{"formula": "Sr3Ga2O6", "sg": "I4/mmm", "xc": "r2SCAN + SOC", "valence-band spin splitting [meV]": 0.00, "valence-band spin-splitting strength α_v [eV Å]": 0.00, "spin splitting of the conduction band [meV]": 0.00, "linear spin-splitting coefficient of the conduction band [eV Å]": 0.00}
{"formula": "C13H13N", "sg": "P2_1, no. 4", "xc": "r2SCAN + SOC", "valence-band spin splitting [meV]": 0.00, "spin splitting of the conduction band [meV]": 0.00}
{"formula": "LiZrRhGe", "sg": "F-43m, no. 216", "xc": "r2SCAN + SOC", "valence-band spin splitting [meV]": 0.00, "valence-band spin-splitting strength α_v [eV Å]": 0.07, "spin splitting of the conduction band [meV]": 0.00, "linear spin-splitting coefficient of the conduction band [eV Å]": 0.07}
{"formula": "K4Ce3S8", "sg": "R-3m, no. 166", "xc": "r2SCAN + SOC", "valence-band spin splitting [meV]": 0.00, "valence-band spin-splitting strength α_v [eV Å]": 0.00, "spin splitting of the conduction band [meV]": 0.00, "linear spin-splitting coefficient of the conduction band [eV Å]": 0.00}
{"formula": "Rb2CeSe3", "sg": "C2/m, no. 12", "xc": "r2SCAN + SOC", "valence-band spin splitting [meV]": 0.00, "valence-band spin-splitting strength α_v [eV Å]": 0.00, "spin splitting of the conduction band [meV]": 0.00, "linear spin-splitting coefficient of the conduction band [eV Å]": 0.00}
{"formula": "MgSO3 (magnesium sulfite)", "sg": "P2_1/c, no. 14", "xc": "r2SCAN + SOC", "valence-band spin splitting [meV]": 0.00, "valence-band spin-splitting strength α_v [eV Å]": 0.00, "spin splitting of the conduction band [meV]": 0.00, "linear spin-splitting coefficient of the conduction band [eV Å]": 0.00}
{"formula": "Ca2MoN3", "sg": "P-1, no. 2", "xc": "r2SCAN + SOC", "valence-band spin splitting [meV]": 0.00, "valence-band spin-splitting strength α_v [eV Å]": 0.00, "spin splitting of the conduction band [meV]": 0.00, "linear spin-splitting coefficient of the conduction band [eV Å]": 0.00}
{"formula": "RaPb4S5", "sg": "Immm, no. 71", "xc": "r2SCAN + SOC", "valence-band spin splitting [meV]": 0.00, "valence-band spin-splitting strength α_v [eV Å]": 0.00, "spin splitting of the conduction band [meV]": 0.00, "linear spin-splitting coefficient of the conduction band [eV Å]": 0.00}